First-principles data

When a substitutional Mn impurity at the Si site in 3C-SiC (space group F-43m) (3C polytype, charge 0, spin 3/2, about Cs symmetry, nucleus: Si with 4 C at 1.87 to 1.89 Å, 3.12 Å from the atom with the most spin, mean of 2 alike) is calculated with hybrid DFT (HSE06) (remark: the isotropic part lacks core polarization), the principal ²⁹Si hyperfine value (smallest in size) is -13.4 MHz, the principal ²⁹Si hyperfine value (middle in size) is -14.0 MHz and the principal ²⁹Si hyperfine value (largest in size) is -16.8 MHz.
When a Ca interstitial defect in c-Si (charge 0, spin 1, about C3v symmetry, nucleus: Si with 4 Si at 2.36 Å, 7.07 Å from the atom with the most spin, mean of 6 alike) is calculated with hybrid DFT (HSE06) (remark: probably depends on the cell's size; rough, as it's sensitive to the k-mesh; the isotropic part lacks core polarization), the principal ²⁹Si hyperfine value (smallest in size) is -10.1 MHz, the principal ²⁹Si hyperfine value (middle in size) is -10.2 MHz and the principal ²⁹Si hyperfine value (largest in size) is -10.4 MHz.